Calculated properties

DFT-PBEsol gives InGaNAs [P3m1, trigonal] (+2% strain applied along the [0001] axis) a mean transverse strain of -0.423 %.